Calculated properties

Q: What does DFT-PBE give for PtSi (No. 186)?
A: The bulk modulus B_0 is 101 GPa.